NiAl [Pm-3m], free-standing 0.72 nm thick (100) film, 5 atomic layers, both faces Al-terminated, with 6.1 Cl atoms/nm² adsorbed in an ordered layer on the top face
functional: r2SCAN meta-GGA
separation of atomic planes 1 and 2 from the top after relaxation: 1.315 Å
separation of atomic planes 2 and 3 from the top after relaxation: 1.514 Å
separation of atomic planes 3 and 4 from the top after relaxation: 1.495 Å

Ir [Fm-3m], free-standing 0.68 nm thick (110) film, 5 atomic layers, with 9.5 N atoms/nm² adsorbed in an ordered layer on the top face
functional: r2SCAN meta-GGA
remark: the adsorbed layer is unstable against desorbing as molecules
separation of atomic planes 1 and 2 from the top after relaxation: 1.266 Å
separation of atomic planes 2 and 3 from the top after relaxation: 1.438 Å
separation of atomic planes 3 and 4 from the top after relaxation: 1.388 Å

Cu [Fm-3m], free-standing 3.1 nm thick (111) film, 15 atomic layers, with 9 N atoms/nm² adsorbed in an ordered layer on the top face
functional: r2SCAN meta-GGA
remark: the adsorbed layer is unstable against desorbing as molecules
separation of atomic planes 1 and 2 from the top after relaxation: 2.110 Å
separation of atomic planes 2 and 3 from the top after relaxation: 2.058 Å
separation of atomic planes 3 and 4 from the top after relaxation: 2.068 Å